r2SCAN+U, with independent particles run on CuFe2V3O12 in P-1, #2, gap: own, wavelength: 248, period: 100, width: 30, height: 150 finished: refractive index n of the film at 248 nm = 2.10, Im(ñ) of the film at 248 nm = 1.11
PBEsol, with independent particles run on ZrCu4Ag in F-43m, gap: HSE06, wavelength: 248, period: 100, width: 30, height: 150 finished: refractive index n of the film at 248 nm = 1.99, Im(ñ) of the film at 248 nm = 2.37
r2SCAN+U+rVV10, with independent particles run on HoCrTeO6 in P-31c, #163, gap: own, wavelength: 248, period: 100, width: 30, height: 150 finished: refractive index n of the film at 248 nm = 2.62, Im(ñ) of the film at 248 nm = 0.23
r2SCAN with the gap of ABINIT's r2SCAN, with independent particles run on SrAgAs in P63/mmc, gap: own, wavelength: 248, period: 100, width: 30, height: 150 finished: refractive index n of the film at 248 nm = 1.76, Im(ñ) of the film at 248 nm = 1.92
r2SCAN+U, with independent particles run on Cu11V6O26 in P-1, gap: own, wavelength: 248, period: 100, width: 30, height: 150 finished: refractive index n of the film at 248 nm = 2.40, Im(ñ) of the film at 248 nm = 1.14
r2SCAN+U with the gap of VASP's G0W0@r2SCAN, with independent particles run on nickel tellurite in Pnma, #62, gap: G0W0, wavelength: 248, period: 100, width: 30, height: 150 finished: refractive index n of the film at 248 nm = 2.90, Im(ñ) of the film at 248 nm = 0.34
r2SCAN, with independent particles run on triclinic CuWO4 in P-1, gap: own, wavelength: 248, period: 100, width: 30, height: 150 finished: refractive index n of the film at 248 nm = 2.22, Im(ñ) of the film at 248 nm = 1.30
r2SCAN, with independent particles run on Ti3Bi in Cmcm, #63, gap: HSE06, wavelength: 248, period: 100, width: 30, height: 150 finished: refractive index n of the film at 248 nm = 2.34, Im(ñ) of the film at 248 nm = 2.61
r2SCAN with the gap of HSE06, with independent particles run on germanium telluride in Pnma, #62, gap: HSE06, wavelength: 248, period: 100, width: 30, height: 150 finished: refractive index n of the film at 248 nm = 1.79, Im(ñ) of the film at 248 nm = 3.02
r2SCAN, with independent particles run on manganese in Im-3m, #229, gap: HSE06, wavelength: 248, period: 100, width: 30, height: 150 finished: refractive index n of the film at 248 nm = 1.82, Im(ñ) of the film at 248 nm = 3.18
PBEsol, with independent particles run on ZrPdSb in Pnma, gap: HSE06, wavelength: 248, period: 100, width: 30, height: 150 finished: refractive index n of the film at 248 nm = 2.23, Im(ñ) of the film at 248 nm = 2.08
PBEsol, with independent particles run on LaNiAg in Cmcm, #63, gap: HSE06, wavelength: 248, period: 100, width: 30, height: 150 finished: refractive index n of the film at 248 nm = 1.40, Im(ñ) of the film at 248 nm = 2.29
r2SCAN with the gap of G0W0@r2SCAN, with independent particles run on TiV2O7 in Pa-3, #205, gap: G0W0, wavelength: 248, period: 100, width: 30, height: 150 finished: refractive index n of the film at 248 nm = 2.62, Im(ñ) of the film at 248 nm = 1.26